H3PO4 + AlCl2(PH2)(H2O) = P(O)(OH)2(OAlCl2(H2O)) + PH3 (aqueous, forward reaction), 1 M undissociated species in pure water, implicit solvent only
functional: DLPNO-CCSD(T)/CBS//B3LYP-D4 plus ωB97M-V/SMD solvation
remark: checked against only a few measurements
reaction Gibbs energy Δ_rG at 25 °C: -120.3 kJ mol⁻¹

Si(OH)3(OC(O)(CH3)) + H2O → CH3COOH + Si(OH)4 (in water), 1 M undissociated species in pure water, implicit solvent only
functional: ωB97M-V/SMD//B3LYP-D4
remark: checked against only a few measurements
reaction Gibbs energy Δ_rG at 25 °C: -23.3 kJ mol⁻¹
ΔE_rxn (electronic): -10.1 kJ mol⁻¹

the aqueous reaction SiF2(NH2)(NHSiH3) + H2O2 → SiH3(NH2) + SiF2(NH2)(OOH), undissociated molecules at 1 mol/L in pure water, no explicit solvent
functional: ωB97M-V/C-PCM//B3LYP-D4
remark: checked against only a few measurements
reaction Gibbs energy Δ_rG at 25 °C: -7.5 kJ mol⁻¹

aq. reaction producing Si(OH)(CH3)2(CH2CH2CF3) + SiH3(OH) from Si(CH3)2(OSiH3)(CH2CH2CF3) + H2O, 1 M undissociated species in pure water, implicit solvent only
functional: DLPNO-CCSD(T)/CBS//B3LYP-D4 plus ωB97M-V/SMD solvation
remark: checked against only a few measurements
reaction Gibbs energy Δ_rG at 25 °C: 10.8 kJ mol⁻¹

reaction H2O2(aq) + Si(OH)3(Si(GeH3)(SiH3)2)(aq) → H2O(aq) + Si(OH)3(OSi(GeH3)(SiH3)2)(aq), 1 M undissociated species in pure water, implicit solvent only
functional: r²SCAN-D4/SMD//B3LYP-D4
remark: checked against only a few measurements
reaction Gibbs energy Δ_rG at 25 °C: -502.1 kJ mol⁻¹

aq. reaction producing HBr + SiBr(OSiH3)3 from Br2 + SiH(OSiH3)3, 1 M undissociated species in pure water, implicit solvent only
functional: ωB97M-V/C-PCM//B3LYP-D4
remark: checked against only a few measurements
reaction Gibbs energy Δ_rG at 25 °C: -198.0 kJ mol⁻¹

aq. reaction producing Si(OH)4 + SbH3 from H2O + Si(OH)3(SbH2), 1 M undissociated species in pure water, implicit solvent only
functional: ωB97M-V/C-PCM//B3LYP-D4
remark: checked against only a few measurements
reaction Gibbs energy Δ_rG at 25 °C: -101.3 kJ mol⁻¹

the aqueous reaction S(O)2(OH)(OOH) + H14Si9 (SMILES [SiH2]1[SiH]2[SiH2][SiH]3[SiH2][SiH]1[SiH2][SiH]3[SiH2]2) → H2SO4 + H14OSi9 (SMILES O[Si]12[SiH2][SiH]3[SiH2][SiH]([SiH2][SiH]1[SiH2]3)[SiH2]2), undissociated molecules at 1 mol/L in pure water, no explicit solvent
functional: ωB97M-V/C-PCM//B3LYP-D4
remark: checked against only a few measurements
reaction Gibbs energy Δ_rG at 25 °C: -413.2 kJ mol⁻¹